- ZrFeCoSi2 (I-4m2): r2SCAN bulk modulus B 198 GPa